Simulation summary

* low-density amorphous InGaZnO$_{4}$ (5.53 g/cm³), In atom (bonded to 5 O at 2.03 to 2.26 Å), pristine structure from quench run 7: r2SCAN (remark: such values missed their lab check, which had only other elements; a learned potential made the glass) ¹¹⁵In C_Q -356 MHz, EFG asymmetry parameter η 0.17
* In-Ga-Zn oxide (amorphous, 2:1:1 metal atomic ratio), In atom (bonded to 5 O; 3.76 Å from the defect) at an O vacancy holding two H (charge 0; as two H on metals; the missing O was bonded to 1 In, 1 Ga and 2 Zn; nearest metals In at 1.9 Å, Ga at 2.0 Å, Zn at 2.1 Å, Zn at 2.2 Å and Zn at 3.6 Å): r2SCAN (remark: such values missed their lab check, which had only other elements; a learned potential made the glass) ¹¹⁵In C_Q 227 MHz, EFG asymmetry parameter η 0.76
* amorphous In-Ga-Zn oxide (In:Ga:Zn = 3:1:1), In atom (bonded to 5 O; to 6 O without the defect; 2.52 Å from the defect) at an O vacancy (charge +2; the missing O was bonded to 2 In, 1 Ga and 1 Zn; nearest metals Zn at 2.1 Å, In at 2.5 Å, In at 2.5 Å, Ga at 2.7 Å and In at 3.5 Å): r2SCAN (remark: such values missed their lab check, which had only other elements; a learned potential made the glass; includes a lasting rearrangement of the glass) ¹¹⁵In C_Q 118 MHz, EFG asymmetry parameter η 0.59
* In-Ga-Zn oxide (amorphous, 4:1:1 metal atomic ratio), In atom (bonded to 5 O at 2.05 to 2.19 Å) (the higher in coupling of 2 such), pristine structure from quench run 4: LAK on r2SCAN geometries (remark: such values missed their lab check, which had only other elements; a learned potential made the glass) ¹¹⁵In C_Q 106 MHz